DFT results

compound	method	result
oxygen adsorbed on Pd(111) strained by +4%	r2SCAN (VASP, four layers)	oxygen adsorption energy (θ = 1/4 ML) -1.73 eV; O–surface stretching frequency at 1/4 ML 415 cm-1
oxygen adsorbed on Ir(111) strained by -1.3%	the mean of r2SCAN and BEEF-vdW	oxygen adsorption energy (θ = 1/4 ML) -1.51 eV; O adsorption energy (θ = 1/4 → 1/2 ML) -1.22 eV; adsorption energy of oxygen on increasing the coverage from 1/2 to 1 ML -0.11 eV; ΔΦ at 1/4 ML 0.29 eV; O–surface stretching frequency at 1/4 ML 504 cm-1; swap energy of the two topmost layers of the oxygen-covered surface 0.00 eV per atom
oxygen adsorbed on +4%-strained Ir(111) with a subsurface Os layer	r2SCAN (our DFT code, free layers: 2, k points: 12, layers: 4)	oxygen adsorption energy (θ = 1/4 ML) -1.87 eV; O adsorption energy (θ = 1/4 → 1/2 ML) -1.27 eV
O/Ir(1 ML)/Pt/Pd(111)	r2SCAN (VASP, free layers: 2, k points: 12, layers: 6)	oxygen adsorption energy (θ = 1/4 ML) -2.29 eV
oxygen on Al(111) at -2% strain	HSE06 (VASP, free layers: 3, k points: 16, layers: 7)	oxygen adsorption energy (θ = 1/4 ML) -4.32 eV; ΔΦ at 1/4 ML -0.05 eV
oxygen on a monolayer of Ni on Cu(111) at -1% strain	BEEF-vdW (Quantum ESPRESSO, free layers: 2, k points: 10, layers: 4, smearing ev: 0.1)	oxygen adsorption energy (θ = 1/4 ML) -2.46 eV
oxygen on a monolayer of Tc on Ru on Ir(111)	r2SCAN (VASP, free layers: 2, k points: 12, layers: 7)	oxygen adsorption energy (θ = 1/4 ML) -3.86 eV; O adsorption energy (θ = 1/4 → 1/2 ML) -3.63 eV
oxygen adsorbed on a single atomic layer of rhodium over iridium on silver (111) subjected to +2% strain	RPA (VASP, free layers: 2, layers: 4)	oxygen adsorption energy (θ = 1/4 ML) -2.15 eV; O adsorption energy (θ = 1/4 → 1/2 ML) -1.80 eV
oxygen adsorbed on Co(0001) strained by -3.5%	HSE06 (our DFT code, free layers: 2, layers: 4)	oxygen adsorption energy (θ = 1/4 ML) -2.52 eV; ΔΦ at 1/4 ML 0.77 eV
oxygen adsorbed on Ti(0001) strained by +2%	BEEF-vdW (Quantum ESPRESSO, free layers: 2, k points: 12, layers: 4)	oxygen adsorption energy (θ = 1/4 ML) -5.92 eV; O adsorption energy (θ = 1/4 → 1/2 ML) -5.62 eV
O$_{ads}$ on Au(111) covered with one monolayer of Tc	HSE06 (our DFT code, free layers: 2, k points: 12, layers: 4)	oxygen adsorption energy (θ = 1/4 ML) -4.58 eV; ΔΦ at 1/4 ML -0.48 eV
oxygen adsorbed on a single atomic layer of rhodium over ruthenium on osmium (0001) subjected to +3% strain	HSE06 (our DFT code, free layers: 2, k points: 16, layers: 4)	oxygen adsorption energy (θ = 1/4 ML) -2.09 eV; ΔΦ at 1/4 ML 0.52 eV
oxygen adsorbed on V(110) strained by +0.5%	the mean of r2SCAN and BEEF-vdW	oxygen adsorption energy (θ = 1/4 ML) -5.17 eV; O adsorption energy (θ = 1/4 → 1/2 ML) -4.58 eV; adsorption energy of oxygen on increasing the coverage from 1/2 to 1 ML -3.65 eV; ΔΦ at 1/4 ML -0.15 eV; O–surface stretching frequency at 1/4 ML 506 cm-1; swap energy of the two topmost layers of the oxygen-covered surface 0.00 eV per atom
oxygen adsorbed on -1%-strained Re(0001) with a subsurface Ru layer	r2SCAN (VASP, four layers)	oxygen adsorption energy (θ = 1/4 ML) -3.64 eV; O–surface stretching frequency at 1/4 ML 551 cm-1
oxygen on Rh(111)	the mean of r2SCAN and BEEF-vdW	oxygen adsorption energy (θ = 1/4 ML) -1.93 eV; O adsorption energy (θ = 1/4 → 1/2 ML) -1.57 eV; adsorption energy of oxygen on increasing the coverage from 1/2 to 1 ML -0.66 eV; ΔΦ at 1/4 ML 0.63 eV; O–surface stretching frequency at 1/4 ML 468 cm-1; swap energy of the two topmost layers of the oxygen-covered surface 0.00 eV per atom
+3%-strained Al(1 ML)/Ag(111) surface with adsorbed oxygen	the mean of r2SCAN and BEEF-vdW	oxygen adsorption energy (θ = 1/4 ML) -4.47 eV; O adsorption energy (θ = 1/4 → 1/2 ML) -4.52 eV; adsorption energy of oxygen on increasing the coverage from 1/2 to 1 ML -5.52 eV; ΔΦ at 1/4 ML -0.19 eV; O–surface stretching frequency at 1/4 ML 318 cm-1; swap energy of the two topmost layers of the oxygen-covered surface 2.0 eV per atom
+4.5%-strained Pt(1 ML)/Os(0001) surface with adsorbed oxygen	r2SCAN (VASP)	oxygen adsorption energy (θ = 1/4 ML) -0.96 eV; O–surface stretching frequency at 1/4 ML 445 cm-1
O adsorbed on the Pt/Cu/Pt(111) sandwich structure	r2SCAN (VASP, free layers: 2, k points: 12, layers: 4)	oxygen adsorption energy (θ = 1/4 ML) -0.91 eV; O adsorption energy (θ = 1/4 → 1/2 ML) -0.32 eV
oxygen on a monolayer of Zr on Hf(0001)	the mean of r2SCAN and BEEF-vdW	oxygen adsorption energy (θ = 1/4 ML) -5.89 eV; O adsorption energy (θ = 1/4 → 1/2 ML) -5.74 eV; adsorption energy of oxygen on increasing the coverage from 1/2 to 1 ML -5.07 eV; ΔΦ at 1/4 ML -0.20 eV; O–surface stretching frequency at 1/4 ML 426 cm-1; swap energy of the two topmost layers of the oxygen-covered surface -0.053 eV per atom
oxygen on a monolayer of Pt on Ag on Pd(111)	BEEF-vdW (VASP, cutoff ev: 600, free layers: 3, k points: 12, layers: 6, spin orbit: False)	oxygen adsorption energy (θ = 1/4 ML) -0.94 eV; O–surface stretching frequency at 1/4 ML 443 cm-1
oxygen adsorbed on +2%-strained Fe(110) with a subsurface Co layer	the mean of r2SCAN and BEEF-vdW	oxygen adsorption energy (θ = 1/4 ML) -3.38 eV; O adsorption energy (θ = 1/4 → 1/2 ML) -2.22 eV; swap energy of the two topmost layers of the oxygen-covered surface 0.25 eV per atom
oxygen on a monolayer of Co on Ni on Co(0001) at +1% strain	r2SCAN (VASP)	oxygen adsorption energy (θ = 1/4 ML) -2.84 eV
oxygen adsorbed on +2%-strained Al(111) with a subsurface Zn layer	the mean of r2SCAN and BEEF-vdW	oxygen adsorption energy (θ = 1/4 ML) -4.62 eV; ΔΦ at 1/4 ML 0.12 eV; swap energy of the two topmost layers of the oxygen-covered surface 1.0 eV per atom
O/Ag(111) adsorption system	the mean of r2SCAN and BEEF-vdW	oxygen adsorption energy (θ = 1/4 ML) -0.35 eV; O adsorption energy (θ = 1/4 → 1/2 ML) 0.6 eV; adsorption energy of oxygen on increasing the coverage from 1/2 to 1 ML 1.60 eV; ΔΦ at 1/4 ML 1.21 eV; O–surface stretching frequency at 1/4 ML 373 cm-1; swap energy of the two topmost layers of the oxygen-covered surface 0.00 eV per atom